Relaxed structures from a DFT study of the Si vacancy at the C core of the 90° Shockley partial in SiC (F-43m)

They can include metastable forms and reference structures, such as a clean host or a free molecule. Learned potentials proposed many of the starting structures, and made any amorphous part.

The defect in the dipole's cell (C288Si287), relaxed in r2SCAN:
575
Lattice="15.0888 -15.1411 0.0158 16.9147 15.1411 -0.0209 0 0 12.3218" pbc="T T T"
Si 17.458 -12.292 0.013
C 12.053 -10.415 0.01
C 17.395 -10.406 0.012
Si 13.836 -9.779 0.009
C 8.438 -7.881 0.018
C 13.818 -7.883 0.014
C 19.143 -7.867 0.005
Si 10.235 -7.24 0.008
Si 15.593 -7.244 0.018
C 15.644 -5.36 0.013
C 20.932 -5.38 0.007
Si 22.704 -4.786 0.023
Si 6.6 -4.694 0.011
Si 12.09 -4.715 0.003
Si 17.434 -4.732 0.002
C 22.756 -2.9 0.024
C 27.846 -2.918 0.008
C 6.524 -2.803 0.006
C 12.195 -2.823 0.001
C 17.541 -2.843 0
Si 2.874 -2.197 0.011
Si 14.033 -2.193 0.006
C 2.615 -0.31 0.033
C 14.294 -0.31 0.003
Si 0.81 0.318 0.005
Si 6.05 0.361 0.017
C 16.278 2.213 -0.002
C 27.267 2.157 0.006
Si 18.08 2.844 -0.006
Si 29.043 2.828 -0.006
Si 12.824 2.899 -0.001
C 18.153 4.734 0.001
C 23.548 4.683 0.029
C 12.867 4.764 0.005
Si 25.35 5.331 0.005
Si 14.629 5.378 0.002
Si 19.949 5.356 0.005
C 9.341 7.241 -0.003
C 14.636 7.255 0.006
C 19.966 7.254 0.002
Si 11.105 7.851 0.019
Si 16.4 7.888 0
Si 21.755 7.888 0.007
C 11.083 9.714 0.047
C 16.363 9.774 -0.004
C 21.731 9.79 -0.004
Si 12.828 10.354 0.006
Si 18.127 10.408 -0.007
C 18.031 12.297 -0.015
Si 14.471 12.906 -0.017
Si 10.914 0.5 0.137
Si 23.543 2.757 0.066
Si 24.526 -2.324 0.171
C 25.058 -0.5 0.607
Si 8.813 0.505 1.165
C 26.591 -0.494 1.317
C 9.409 -2.731 1.448
C 13.052 -12.936 1.547
C 14.737 -10.406 1.549
C 20.03 -10.367 1.53
Si 16.505 -9.771 1.547
C 11.126 -7.886 1.549
C 21.778 -7.882 1.538
Si 18.261 -7.25 1.543
C 12.965 -5.351 1.549
C 18.293 -5.368 1.543
C 7.549 -5.296 1.548
Si 20.069 -4.753 1.545
Si 9.366 -4.659 1.508
Si 14.77 -4.725 1.55
C 20.152 -2.868 1.539
C 14.879 -2.833 1.549
Si 11.338 -2.15 1.526
Si 16.698 -2.202 1.539
C 22.173 -0.381 1.489
C 16.937 -0.316 1.526
Si 18.762 0.312 1.498
Si 30.174 0.311 1.512
C 3.261 2.226 1.535
C 13.647 2.221 1.541
C 18.96 2.2 1.528
C 8.448 2.319 1.465
Si 20.795 2.805 1.533
Si 4.981 2.904 1.516
Si 10.199 2.946 1.524
Si 15.425 2.851 1.54
C 15.495 4.738 1.542
C 20.846 4.71 1.543
C 26.243 4.667 1.539
C 10.219 4.795 1.538
Si 6.696 5.402 1.507
Si 11.989 5.38 1.544
Si 17.274 5.369 1.541
C 17.29 7.259 1.541
C 22.665 7.253 1.55
Si 13.748 7.872 1.547
Si 19.07 7.891 1.54
C 13.715 9.749 1.549
C 19.041 9.787 1.536
Si 15.463 10.394 1.537
Si 20.821 10.431 1.535
C 15.371 12.279 1.524
Si 17.109 12.929 1.524
C 16.887 14.819 1.519
Si 14.814 -12.296 1.551
Si 11.13 -9.804 1.552
C 16.49 -7.883 1.556
Si 12.925 -7.253 1.551
Si 23.548 -7.294 1.55
Si 7.542 -7.23 1.56
C 23.545 -5.446 1.559
Si 25.294 -4.839 1.625
C 3.825 -2.814 1.556
Si 21.926 -2.272 1.553
Si 26.967 -2.33 1.555
Si 5.61 -2.144 1.568
C 5.336 -0.257 1.613
C 11.757 -0.299 1.589
Si 3.481 0.341 1.564
Si 13.5 0.331 1.559
Si 26.268 2.727 1.552
Si 22.653 5.329 1.568
C 11.989 7.243 1.556
C 25.265 -2.996 1.715
C 24.384 2.108 1.657
Si 23.921 0.232 1.869
C 9.092 -0.276 2.893
Si 8.601 -2.103 3.021
C 29.278 -0.337 3.011
Si 21.342 0.269 3.018
Si 27.402 0.264 2.964
Si 7.577 2.947 3.014
C 7.579 4.801 3.042
C 15.714 -12.927 3.089
Si 17.464 -12.287 3.093
C 12.049 -10.422 3.089
C 17.394 -10.403 3.087
Si 13.833 -9.782 3.088
Si 19.148 -9.76 3.081
C 8.439 -7.883 3.096
C 13.82 -7.886 3.086
C 19.132 -7.887 3.082
Si 15.604 -7.253 3.085
Si 20.896 -7.274 3.08
Si 10.233 -7.23 3.084
C 15.645 -5.363 3.084
C 20.905 -5.416 3.084
C 10.255 -5.301 3.071
Si 22.671 -4.846 3.092
Si 12.079 -4.702 3.087
Si 17.432 -4.734 3.083
Si 6.652 -4.636 3.094
C 22.678 -3.02 3.089
C 27.85 -2.904 3.102
C 12.164 -2.803 3.096
C 17.536 -2.846 3.08
C 6.646 -2.669 3.092
Si 2.867 -2.199 3.089
Si 14.024 -2.187 3.09
Si 19.327 -2.223 3.077
C 2.623 -0.309 3.088
C 14.296 -0.305 3.111
C 19.548 -0.334 3.056
Si 0.822 0.322 3.071
Si 10.864 0.347 3.091
Si 16.105 0.325 3.085
C 11.014 2.238 3.059
C 16.285 2.213 3.078
C 21.658 2.157 3.096
C 27.243 2.163 3.065
C 5.822 2.351 3.068
Si 18.086 2.842 3.073
Si 29.032 2.819 3.061
Si 12.789 2.856 3.076
C 12.846 4.736 3.083
C 18.158 4.736 3.078
C 23.545 4.682 3.129
Si 25.351 5.329 3.087
Si 9.342 5.399 3.073
Si 14.618 5.363 3.082
Si 19.956 5.359 3.082
C 14.629 7.244 3.085
C 9.34 7.252 3.082
C 19.976 7.264 3.08
Si 11.109 7.846 3.102
Si 16.396 7.882 3.081
Si 21.77 7.906 3.085
C 11.093 9.699 3.129
C 16.36 9.769 3.077
C 21.762 9.829 3.076
Si 12.828 10.357 3.094
Si 18.124 10.406 3.074
C 18.026 12.294 3.065
Si 14.466 12.916 3.056
Si 6.013 0.501 3.216
Si 23.532 2.758 3.186
Si 24.359 -2.348 3.267
C 23.846 -0.514 3.732
Si 8.106 0.511 4.25
C 22.306 -0.502 4.404
C 26.734 -0.381 4.548
C 8.438 2.321 4.55
C 13.038 -12.939 4.623
Si 14.808 -12.302 4.628
C 14.733 -10.41 4.629
C 20.028 -10.363 4.631
Si 11.148 -9.781 4.63
Si 16.502 -9.773 4.628
C 11.136 -7.872 4.622
C 16.487 -7.886 4.615
C 21.781 -7.88 4.62
Si 18.258 -7.254 4.623
Si 23.549 -7.284 4.637
Si 7.54 -7.231 4.636
Si 12.93 -7.247 4.622
C 12.97 -5.351 4.62
C 18.288 -5.374 4.624
C 23.547 -5.429 4.644
C 7.548 -5.3 4.633
Si 20.062 -4.766 4.622
Si 9.363 -4.662 4.623
Si 14.773 -4.725 4.62
C 20.137 -2.892 4.62
C 3.807 -2.832 4.624
C 14.886 -2.837 4.622
C 9.402 -2.733 4.619
Si 21.909 -2.329 4.611
Si 26.961 -2.273 4.632
Si 16.7 -2.202 4.621
Si 5.575 -2.145 4.629
C 16.94 -0.317 4.62
Si 3.418 0.333 4.646
Si 13.436 0.342 4.646
Si 18.743 0.316 4.602
Si 30.153 0.308 4.571
C 3.254 2.226 4.621
C 13.635 2.223 4.62
C 18.949 2.206 4.617
Si 15.422 2.848 4.617
Si 20.775 2.82 4.621
Si 26.339 2.807 4.638
Si 4.977 2.91 4.62
Si 10.193 2.901 4.598
C 15.492 4.735 4.621
C 20.839 4.721 4.627
C 26.278 4.712 4.622
C 10.215 4.767 4.609
Si 22.646 5.341 4.649
Si 6.698 5.4 4.593
Si 11.983 5.37 4.626
Si 17.274 5.365 4.619
C 11.987 7.235 4.638
C 17.289 7.256 4.62
C 22.662 7.259 4.63
Si 13.748 7.867 4.627
Si 19.069 7.886 4.62
C 13.717 9.741 4.627
C 19.037 9.78 4.614
Si 15.463 10.395 4.616
Si 20.815 10.421 4.614
C 15.37 12.285 4.602
Si 17.11 12.93 4.602
C 16.889 14.822 4.584
Si 25.303 -4.827 4.683
C 25.28 -2.975 4.739
Si 11.295 -2.153 4.651
C 5.163 -0.283 4.682
C 11.575 -0.268 4.694
C 24.557 2.142 4.741
Si 24.989 0.259 4.954
C 7.825 -0.284 5.961
Si 21.515 0.261 6.048
Si 8.319 -2.137 6.094
C 19.636 -0.336 6.102
C 29.361 -0.342 6.125
Si 27.568 0.262 6.082
C 21.69 2.159 6.137
C 5.873 2.257 6.145
Si 7.587 2.934 6.102
C 7.578 4.79 6.128
Si 9.343 5.386 6.148
C 18.031 12.297 6.146
Si 14.471 12.906 6.143
C 15.708 -12.931 6.17
Si 17.458 -12.291 6.171
C 12.053 -10.415 6.171
C 17.395 -10.405 6.165
Si 13.836 -9.779 6.171
Si 19.145 -9.741 6.164
C 8.438 -7.881 6.176
C 13.819 -7.883 6.161
C 19.144 -7.867 6.16
Si 20.912 -7.253 6.16
Si 10.235 -7.24 6.161
Si 15.593 -7.244 6.155
C 15.644 -5.359 6.158
C 20.932 -5.379 6.165
C 10.271 -5.327 6.15
Si 22.704 -4.786 6.182
Si 6.6 -4.694 6.172
Si 12.09 -4.715 6.16
Si 17.434 -4.732 6.164
C 22.756 -2.9 6.184
C 27.846 -2.918 6.168
C 6.525 -2.803 6.167
C 12.195 -2.823 6.16
C 17.541 -2.843 6.161
Si 2.874 -2.197 6.172
Si 14.033 -2.193 6.159
Si 19.34 -2.219 6.153
C 2.615 -0.31 6.193
C 14.294 -0.31 6.163
Si 0.81 0.318 6.165
Si 16.094 0.325 6.151
Si 6.05 0.361 6.178
C 16.278 2.213 6.158
C 27.267 2.157 6.166
C 11.071 2.346 6.153
Si 18.08 2.844 6.155
Si 23.543 2.757 6.226
Si 29.043 2.828 6.155
Si 12.824 2.899 6.161
C 18.153 4.735 6.161
C 23.548 4.683 6.189
C 12.867 4.764 6.166
Si 25.35 5.331 6.165
Si 14.629 5.378 6.163
Si 19.949 5.356 6.165
C 9.341 7.241 6.158
C 14.636 7.255 6.167
C 19.966 7.254 6.163
Si 11.105 7.851 6.18
Si 16.4 7.888 6.161
Si 21.755 7.888 6.168
C 11.083 9.714 6.208
C 16.363 9.774 6.157
C 21.731 9.79 6.158
Si 12.828 10.354 6.166
Si 18.127 10.408 6.154
Si 24.526 -2.324 6.33
Si 10.914 0.501 6.299
C 25.058 -0.5 6.767
Si 8.813 0.505 7.327
C 16.573 -7.941 7.547
C 26.592 -0.495 7.477
C 9.411 -2.732 7.61
C 22.175 -0.38 7.649
C 8.448 2.319 7.627
C 13.05 -12.941 7.707
Si 14.813 -12.304 7.71
C 14.734 -10.416 7.709
C 20.028 -10.365 7.692
Si 11.129 -9.806 7.713
Si 16.496 -9.783 7.717
C 11.119 -7.888 7.702
C 21.778 -7.881 7.699
Si 12.93 -7.251 7.694
Si 23.548 -7.294 7.711
Si 7.543 -7.23 7.72
Si 18.269 -7.235 7.714
C 12.969 -5.355 7.706
C 18.302 -5.36 7.703
C 23.545 -5.446 7.719
C 7.55 -5.297 7.709
Si 9.368 -4.661 7.67
Si 14.77 -4.738 7.692
Si 20.076 -4.749 7.704
C 20.156 -2.865 7.7
C 3.825 -2.814 7.716
C 14.88 -2.828 7.704
Si 21.93 -2.27 7.713
Si 26.967 -2.331 7.715
Si 11.34 -2.152 7.688
Si 16.701 -2.2 7.7
Si 5.61 -2.144 7.729
C 16.938 -0.314 7.686
Si 3.48 0.342 7.725
Si 13.501 0.329 7.72
Si 18.764 0.314 7.659
Si 30.173 0.308 7.672
C 3.26 2.227 7.695
C 13.647 2.22 7.702
C 18.961 2.202 7.689
Si 26.267 2.726 7.713
Si 20.795 2.806 7.694
Si 4.981 2.905 7.678
Si 10.199 2.946 7.685
Si 15.425 2.851 7.701
C 15.495 4.737 7.703
C 20.846 4.711 7.704
C 26.241 4.665 7.7
C 10.219 4.795 7.699
Si 22.653 5.33 7.728
Si 6.695 5.402 7.668
Si 11.989 5.38 7.705
Si 17.274 5.369 7.702
C 11.989 7.243 7.717
C 17.29 7.259 7.702
C 22.666 7.253 7.71
Si 13.748 7.872 7.708
Si 19.071 7.891 7.701
C 13.714 9.749 7.709
C 19.041 9.787 7.697
Si 15.463 10.394 7.697
Si 20.821 10.431 7.696
C 15.371 12.279 7.685
Si 17.109 12.928 7.684
C 16.887 14.818 7.679
Si 25.294 -4.839 7.786
C 5.336 -0.257 7.774
C 11.757 -0.3 7.75
C 24.383 2.108 7.817
C 25.265 -2.996 7.875
Si 23.923 0.233 8.029
C 9.092 -0.277 9.054
Si 27.4 0.26 9.124
C 17.392 -10.406 9.248
Si 13.836 -9.81 9.249
Si 19.145 -9.757 9.242
C 13.629 -7.975 9.248
C 19.134 -7.883 9.243
Si 20.898 -7.272 9.241
Si 10.236 -7.232 9.245
C 20.908 -5.414 9.245
C 10.26 -5.303 9.232
C 15.669 -5.161 9.244
Si 12.086 -4.707 9.248
Si 17.461 -4.717 9.243
C 22.68 -3.018 9.25
C 17.554 -2.826 9.241
Si 2.867 -2.199 9.25
Si 19.338 -2.212 9.238
Si 8.602 -2.104 9.182
C 2.623 -0.309 9.248
C 19.553 -0.327 9.217
C 29.278 -0.339 9.172
Si 0.822 0.319 9.232
Si 16.106 0.325 9.246
Si 21.345 0.273 9.179
C 11.015 2.237 9.22
C 16.285 2.213 9.239
C 27.238 2.157 9.226
C 5.821 2.352 9.229
Si 18.087 2.842 9.234
Si 29.027 2.807 9.222
Si 7.577 2.947 9.175
Si 12.789 2.855 9.237
C 12.846 4.735 9.244
C 18.159 4.736 9.239
C 7.579 4.802 9.203
Si 25.351 5.328 9.248
Si 9.342 5.399 9.234
Si 14.618 5.363 9.243
Si 19.956 5.359 9.243
C 14.629 7.244 9.246
C 9.339 7.252 9.243
C 19.976 7.265 9.241
Si 16.396 7.882 9.242
Si 21.771 7.906 9.246
C 16.36 9.769 9.238
C 21.762 9.829 9.237
Si 18.124 10.406 9.235
C 18.026 12.294 9.226
Si 14.466 12.914 9.217
C 15.714 -12.931 9.25
Si 17.463 -12.29 9.254
C 12.038 -10.441 9.25
C 8.441 -7.884 9.257
Si 22.674 -4.845 9.252
Si 6.652 -4.637 9.255
C 27.849 -2.905 9.263
C 12.168 -2.808 9.257
C 6.646 -2.669 9.253
Si 14.027 -2.193 9.251
C 14.298 -0.307 9.272
Si 10.865 0.346 9.252
C 21.66 2.159 9.257
Si 23.533 2.759 9.346
C 23.545 4.682 9.29
Si 11.108 7.846 9.263
C 11.092 9.699 9.29
Si 12.828 10.357 9.255
Si 24.36 -2.348 9.428
Si 6.013 0.501 9.377
C 23.848 -0.513 9.892
Si 8.106 0.511 10.411
C 22.308 -0.5 10.565
C 26.734 -0.383 10.71
Si 30.152 0.305 10.732
C 8.437 2.321 10.71
C 16.888 14.821 10.746
C 13.036 -12.944 10.784
Si 14.807 -12.309 10.79
C 14.73 -10.421 10.791
C 20.027 -10.362 10.79
Si 11.147 -9.784 10.791
Si 16.494 -9.787 10.781
C 11.129 -7.875 10.79
C 21.779 -7.879 10.781
Si 23.548 -7.284 10.798
Si 7.542 -7.232 10.798
Si 12.936 -7.246 10.801
Si 18.265 -7.239 10.773
C 12.974 -5.355 10.785
C 18.296 -5.367 10.785
C 23.547 -5.429 10.806
C 7.55 -5.301 10.794
Si 20.069 -4.762 10.785
Si 25.303 -4.827 10.845
Si 9.366 -4.663 10.784
Si 14.773 -4.739 10.799
C 20.142 -2.889 10.782
C 3.807 -2.832 10.785
C 14.887 -2.833 10.789
C 9.403 -2.735 10.78
Si 21.912 -2.327 10.773
Si 26.961 -2.274 10.794
Si 11.297 -2.155 10.811
Si 16.703 -2.201 10.781
Si 5.575 -2.145 10.789
C 5.162 -0.283 10.843
C 16.941 -0.315 10.782
Si 3.418 0.333 10.808
Si 13.437 0.34 10.807
Si 18.744 0.318 10.764
C 3.253 2.227 10.783
C 13.636 2.222 10.781
C 18.949 2.207 10.778
Si 15.423 2.848 10.778
Si 20.776 2.821 10.782
Si 26.337 2.805 10.799
Si 4.976 2.91 10.781
Si 10.193 2.901 10.758
C 15.493 4.735 10.782
C 20.839 4.721 10.788
C 26.276 4.71 10.784
C 10.215 4.767 10.769
Si 22.647 5.341 10.81
Si 6.697 5.401 10.754
Si 11.983 5.37 10.787
Si 17.274 5.365 10.78
C 11.987 7.235 10.799
C 17.289 7.256 10.781
C 22.663 7.26 10.791
Si 13.747 7.866 10.788
Si 19.069 7.886 10.781
C 13.717 9.74 10.789
C 19.037 9.78 10.775
Si 15.462 10.395 10.777
Si 20.815 10.421 10.775
C 15.37 12.284 10.763
Si 17.11 12.929 10.763
C 16.57 -7.946 10.948
C 25.28 -2.975 10.901
C 11.576 -0.27 10.855
C 24.556 2.141 10.903
Si 24.989 0.258 11.116
C 7.825 -0.284 12.121
Si 21.515 0.26 12.209
Si 27.568 0.262 12.243
C 15.708 -12.931 12.333
Si 19.145 -9.741 12.323
Si 20.911 -7.253 12.323
C 10.271 -5.327 12.313
Si 19.34 -2.219 12.313
Si 8.319 -2.137 12.254
C 19.636 -0.336 12.263
C 29.361 -0.342 12.288
Si 16.094 0.325 12.313
C 21.69 2.159 12.299
C 5.873 2.257 12.305
C 11.071 2.346 12.314
Si 7.587 2.934 12.262
C 7.577 4.79 12.288
Si 9.343 5.386 12.308
